First-principles data

## sapphire (Al$_2$O$_3$), vacancy-gallium pair (v$_{O}$–Ga$_{Al}$), charge -1, spin 1/2, about C1 symmetry, nucleus: O with 3 Al at 1.75 to 1.85 Å, 2.56 Å from the atom with the most spin
r²SCAN on HSE06 geometries results
electric quadrupole interaction constant eQV_zz/h of O-17: 2.96 MHz
Voronoi atomic spin population ρ: 0.082 electrons

## non-crystalline Nb$_2$O$_5$, one Kr atom
r²SCAN on r²SCAN+rVV10 geometries results
remark: not checked against measurements; a learned potential made the glass; in some cells one of the path's saddles is unconfirmed, so the barrier may be too low, or the gas only turns or shifts at the saddle
5-cell median of the bottleneck energy on the easiest permeation path through the glass, relative to the permeant in vacuum: 3.14 eV
migration barrier from the lowest-energy site to the highest saddle point on the most favorable path through the glass, median across 5 simulation cells: 2.47 eV

## InP(110), clean surface, band of the antisymmetric Si-C stretch of CH3 bonded to Si (mixed with the rock of CH3 bonded to Si; one mode per cell) at the reacting site after the step SiMe3(NMe2) → SiMe3* + NMe2*, computational cell 1.5 nm² in area
DFT-PBEsol results
remark: the product may have lower forms
mean length of the bonds involved in the stretch: 1.875 angstrom

## monoclinic HfO2 [P21/c], Nb on Hf's site next to Sn on Hf's site, charge 0, spin 1/2, about C1 symmetry, nucleus: Hf with 7 O at 2.05 to 2.25 Å, 3.4 Å from the atom with the most spin
PBEsol on HSE06 geometries results
Voronoi atomic spin population ρ: 0.013 electrons

## Nb_4 cluster on monolayer WS$_2$, most stable configuration found, no reaction with the surface
r²SCAN+rVV10 results
remark: this method missed its lab check; the intact adatom is only metastable
−E$_{form}$ per atom of the adsorbed cluster, relative to isolated adatoms (positive = stable): 1.97 eV
reaction energy for cluster(N) → cluster(N−1) + isolated adatom, all adsorbed: 2.77 eV

## InAl$_3$As$_4$ [P$\bar{4}$3m], gold substituting for indium (Au$_{In}$), atomically ordered alloy
DFT-HSE06 results
remark: a lower state may be missing
upper limit of the stable charge-state range: 1 e

## gas-phase ligand exchange TaH3Cp2 + AlCl3 → TaH2Cp2Cl + AlHCl2
r²SCAN-D4//ωB97X-D3(BJ) results
remark: not checked against measurements
enthalpy change from reactants to products at 298 K: 63.9 kJ/mol

## aqueous reaction Si(NHSiH$_3$)$_2$(NH$_2$)-NHSiH$_3$ + HF$_2$⁻ (Si–N scission, SiN_x cluster model), plus 3 explicit H2O, etchant conc. 1 M, proceeding associatively
ωB97M-V/SMD//B3LYP-D4 results
remark: this method missed its lab check; probably overstates the barrier, as another protonated group would leave first; ωB97M-V's Si-N barriers are far below those from measured etch rates
gas-phase electronic term ΔE‡_gas of the Gibbs energy of activation at 25 °C: 89.8 kJ/mol
continuum solvation contribution to ΔG‡ at 25 °C: -12.6 kJ/mol
ΔZPE term of the free-energy barrier ΔG‡ at 25 °C: -2.8 kJ/mol
ΔH‡_thermal (25 °C, excl. ZPE): -4.1 kJ/mol

## silanol-terminated SiO$_2$ (α-cristobalite, (101) face) with 4.9 single ≡Si–OH sites per nm², C atom (in CH3O3Zn; bonded to 3 H and O) of the adsorbed product of the step O-ZnMe* + O3 → O-Zn(OOOMe)* (earlier: ZnMe2 binds at O-H and loses Me as CH4), surface coverage 0.61 nm⁻²
PBEsol ΔSCF on r²SCAN+rVV10 geometries results
remark: its lab check passed, but had no case like this; the product may have lower forms
C 1s binding energy (referenced to the vacuum level of the adsorbate-free surface, calibrated to one measured line): 292.40 eV

## uncovered (111) face of In$_2$O$_3$ in its bixbyite form, surface O atom (bonded to In, and to W of the adsorbate; 1.0 Å above the adsorbate-free surface's top heavy atom) beside reacted WF6 (split into F5W (on In and O) and F (on In)), surface coverage 0.56 nm⁻²
r²SCAN on r²SCAN+rVV10 geometries results
remark: other products may be lower; less sure, as electrons probably drifted into a level that the hole pulls down
O Bader charge (core-hole state, incl. hole charge): -0.61 e

## HfZrO$_4$ [Pc], carbon-aluminum pair (C$_{O}$–Al$_{Zr}$), polar orthorhombic phase, Hf and Zr in alternate (001) planes, charge 0, spin 1/2, on the O site with 1 Hf and 2 Zr at a mean 2.11 Å, about C1 symmetry, nucleus: O with 1 Zr at 2.03 Å and 2 Hf at 2.04 to 2.12 Å, 3.07 Å from the atom with the most spin
DD-PBE0 on HSE06 geometries results
¹⁷O hyperfine coupling (A$_{xx}$ + A$_{yy}$ + A$_{zz}$)/3: -9.97 MHz
electron–nuclear dipolar coupling constant T for ¹⁷O (A∥ = A$_{iso}$ + 2T): -1.85 MHz
Voronoi atomic spin population ρ: 0.016 electrons

## vacuum-separated ZrO$_2$ (001) slab containing 6 cation planes and constructed from the non-centrosymmetric orthorhombic structure (space group Pca2_1), polar axis c, 1×2 cell, with 2 × (OH⁻ added on the positive face and H⁺ added on the negative face), doped with 1 N for O and 1 F for O per 53 Å² cell, dopants in the middle layers
r²SCAN+rVV10 results
remark: not checked against measurements
minimum F–N distance: 3.34 angstrom
average change in the vectors between bonded atoms far from any dopant: 0.03 angstrom

## bare wurtzite ZnO(10-10), ordered monolayer of the alcohol C18H38O (R-OH → RO* + H*, R = octadecyl, H* on a surface anion), 2.98 molecules per nm², 1 per cell
rev-vdW-DF2 results
remark: this kind of calculation missed its lab check; such tilts were far too large
inclination of the molecular tails to the surface normal: 59 degrees

## bare TiSi$_2$ (001) substrate (C54 phase), surface Si atom (bonded to Si and 4 Ti, and to Ta of the adsorbate; 0.1 Å below the adsorbate-free surface's top heavy atom; one of 2 alike) beside reacted TaF5 (split into F4Ta (on Si and Ti) and F (on Ti)), surface coverage 0.64 nm⁻²
r²SCAN ΔSCF on r²SCAN+rVV10 geometries results
remark: its lab check passed, but had no case like this; the thin slab distorts; the surface is metastable, as it has a lower form; other products may be lower
Si 2p3/2 core-level binding energy (CLBE, Fermi-level reference, aligned to one measured peak): 98.91 eV
Si 2p3/2 core-level shift with respect to the substrate line: -0.06 eV
initial-state contribution to the Si 2p3/2 core-level shift relative to the substrate peak: -0.04 eV
final-state contribution to the Si 2p3/2 core-level shift relative to the substrate peak: -0.02 eV

## SiH$_2$I–I bond-breaking step SiH$_2$I$_2$* → SiH$_2$I* + I* on Si-terminated CoSi$_2$(111) with 3.6 CO nm⁻² preadsorbed, slab area 1.12 × 10⁻¹⁴ cm² per cell
r²SCAN+rVV10//rev-vdW-DF2 results
remark: the same calculation in rev-vdW-DF2 missed its lab check on clean surfaces' barriers; any barrier to entering the layer is left out
transition-state level on the energy profile, with the gas-phase reactant as zero: -0.13 eV

## MgZn$_3$Se$_4$ [P$\bar{4}$3m], strontium substituting for zinc (Sr$_{Zn}$), ordered phase of the alloy, optimal growth conditions for incorporation, chemical potentials of -3.01 eV (Sr) and 0 eV (Zn) relative to their elemental references
r²SCAN with HSE06 band edges results
remark: not converged with the cell's size; the defect may not keep this charge in a larger cell; not checked against measurements
defect formation energy ΔH$_D$,q (q = +1, E$_F$ = E$_V$): 1.90 eV